{"compound": "a free-standing (101) film of 6 cation layers cut from rutile (P42/mnm) GeO2", "system": "2×1 cell, with 2 H2O taken up on each face per 46 Å² cell", "method": "one-shot HSE06 on r2SCAN+rVV10 orbitals and geometries", "remark": "not checked against measurements; sensitive to the arrangement of H; the k-mesh can miss a band edge", "depth of the bulk conduction band minimum below the mean vacuum level of the two faces [eV]": 4.50}
{"compound": "a free-standing (0001) film of 10 cation layers cut from wurtzite (P63mc) AlN", "system": "2×2 cell, with 3 × (F⁻ added on the positive face and H⁺ added on the negative face) per 33 Å² cell", "method": "one-shot HSE06 on r2SCAN+rVV10 orbitals and geometries", "remark": "not checked against measurements; sensitive to the arrangement of H; the k-mesh can miss a band edge", "electron affinity of the P+ face measured from the bulk EC [eV]": 5.17, "depth of the bulk conduction band minimum below the vacuum level of the negative polar face [eV]": -1.35}
{"compound": "Pca2_1 Hf0.5Zr0.5O2 (101) slab in vacuum (6 cation layers)", "system": "polar c axis, layer-by-layer Hf/Zr ordering, OH⁻ and H⁺ adsorbed on the positive and negative faces respectively, each at 1 per 37 Å²", "method": "HSE06 on r2SCAN+rVV10 geometries", "remark": "not checked against measurements; sensitive to the arrangement of H; the k-mesh can miss a band edge", "electron affinity of the P+ face measured from the bulk EC [eV]": 1.36, "depth of the bulk conduction band minimum below the vacuum level of the negative polar face [eV]": 1.27}
{"compound": "isolated TiO2(112) slab of 8 cation layers cleaved from bulk anatase (I41/amd)", "system": "clean surface", "method": "r2SCAN+rVV10", "remark": "not checked against measurements; the k-mesh can miss a band edge", "depth of the bulk conduction band minimum below the mean vacuum level of the two faces [eV]": 5.63}
{"compound": "a free-standing (101) film of 8 cation layers cut from polar orthorhombic (Pca21) ZrO2", "system": "polar axis c, 1×2 cell, with 3 × (F⁻ added on the positive face and O replaced by F on the negative face) per 74 Å² cell", "method": "one-shot HSE06 on r2SCAN+rVV10 orbitals and geometries", "remark": "not checked against measurements; the k-mesh can miss a band edge", "electron affinity of the P+ face measured from the bulk EC [eV]": 2.91, "depth of the bulk conduction band minimum below the vacuum level of the negative polar face [eV]": 1.72}
{"compound": "a free-standing (011) film of 8 cation layers cut from monoclinic (P21/c) HfO2", "system": "with 1 × (O added as a peroxide) on each face per 37 Å² cell", "method": "one-shot HSE06 on r2SCAN+rVV10 orbitals and geometries", "remark": "not checked against measurements; the k-mesh can miss a band edge", "depth of the bulk conduction band minimum below the mean vacuum level of the two faces [eV]": 2.67}
{"compound": "a free-standing (110) film of 8 cation layers cut from cubic (fluorite, Fm-3m) CeO2", "system": "bare", "method": "one-shot HSE06 on r2SCAN+rVV10 orbitals and geometries", "remark": "not checked against measurements; one-shot gaps come out too wide in this compound; the k-mesh can miss a band edge", "depth of the bulk conduction band minimum below the mean vacuum level of the two faces [eV]": 1.61}
{"compound": "free-standing wurtzite (P6_3mc) ZnO(11-20) slab with 10 cation layers", "system": "εxx = εyy = +2%, clean slab", "method": "r2SCAN+rVV10", "remark": "not checked against measurements; the k-mesh can miss a band edge", "depth of the bulk conduction band minimum below the mean vacuum level of the two faces [eV]": 5.16}
{"compound": "10-cation-layer free-standing (110) slab of NaCl-type MgO (Fm-3m)", "system": "2×2 surface unit cell, area 50 Å², HF adsorbed on both sides, 2 on each", "method": "one-shot HSE06 on r2SCAN+rVV10 orbitals and geometries", "remark": "not checked against measurements; sensitive to the arrangement of H; the k-mesh can miss a band edge", "depth of the bulk conduction band minimum below the mean vacuum level of the two faces [eV]": 1.28}
{"compound": "freestanding (100)-oriented rutile SnO2 (P42/mnm) film 6 cation layers thick", "system": "clean surface", "method": "r2SCAN+rVV10", "remark": "not checked against measurements; the k-mesh can miss a band edge", "depth of the bulk conduction band minimum below the mean vacuum level of the two faces [eV]": 6.58}